Calculated properties

orthorhombic magnesium zinc selenide Mg₃ZnSe₄ (#31), temperature: 900, bands: hse06, carriers: holes, doping: 19 by AMSET without the carriers' screening of phonons (r²SCAN's bands fitted to HSE06's, with spin-orbit coupling) -> AMSET thermopower at 900 K for 10¹⁹ cm⁻³ hole doping 502 μV/K, AMSET-calculated p-type power factor maximized over carrier concentration at 900 K 4.6 μW/(cm K²), AMSET best-axis power factor S²σ at optimal hole doping at 900 K 5.9 μW/(cm K²), thermoelectric power factor (PF) anisotropy ratio, best/worst axis, with hole doping optimized for the best axis (AMSET, T = 900 K) 1.5, p-type zT_max at 900 K for an assumed κ_lat 0.35
Sr3(BO3)As (P63/mmc), temperature: 900, bands: hse06, carriers: holes, doping: 19 by AMSET without the carriers' screening of phonons (r²SCAN's bands fitted to HSE06's, without spin-orbit coupling) -> AMSET thermopower at 900 K for 10¹⁹ cm⁻³ hole doping 554 μV/K, AMSET-calculated p-type power factor maximized over carrier concentration at 900 K 3.3 μW/(cm K²), AMSET best-axis power factor S²σ at optimal hole doping at 900 K 7.5 μW/(cm K²), thermoelectric power factor (PF) anisotropy ratio, best/worst axis, with hole doping optimized for the best axis (AMSET, T = 900 K) 6.0, p-type zT_max at 900 K for an assumed κ_lat 0.28
GaAl4Sb5 (I-4), temperature: 900, bands: hse06, carriers: holes, doping: 19 by AMSET without the carriers' screening of phonons (r²SCAN's bands fitted to HSE06's, with spin-orbit coupling) -> AMSET thermopower at 900 K for 10¹⁹ cm⁻³ hole doping 397 μV/K, AMSET-calculated p-type power factor maximized over carrier concentration at 900 K 45.7 μW/(cm K²), AMSET best-axis power factor S²σ at optimal hole doping at 900 K 45.7 μW/(cm K²), thermoelectric power factor (PF) anisotropy ratio, best/worst axis, with hole doping optimized for the best axis (AMSET, T = 900 K) 1.0, p-type zT_max at 900 K for an assumed κ_lat 1.77
tetragonal gallium molybdenum oxide Ga₂MoO₆ (#136), temperature: 900, bands: hse06, carriers: holes, doping: 19 by AMSET without the carriers' screening of phonons (r²SCAN's bands fitted to HSE06's, with spin-orbit coupling) -> AMSET thermopower at 900 K for 10¹⁹ cm⁻³ hole doping 489 μV/K, AMSET-calculated p-type power factor maximized over carrier concentration at 900 K 2.5 μW/(cm K²), AMSET best-axis power factor S²σ at optimal hole doping at 900 K 2.9 μW/(cm K²), thermoelectric power factor (PF) anisotropy ratio, best/worst axis, with hole doping optimized for the best axis (AMSET, T = 900 K) 1.8, p-type zT_max at 900 K for an assumed κ_lat 0.19